PBEsol run on Si: the Si(001) surface with 1 B, 2 Cl and 3 Si added, structure d09734 finished: E − E_initial = 0.00 eV
HSE run on UO2Br2 (Pmna) finished: calculated electronic band gap = 3.22 eV